DFT results

| Formula | Symmetry | Theory | Remark | Highest phonon wavenumber at q = 0 (without LO–TO splitting) [cm-1] |
|---|---|---|---|---|
| ZnTlGaO4 | R3m | PBEsol | without LO-TO splitting | 598 |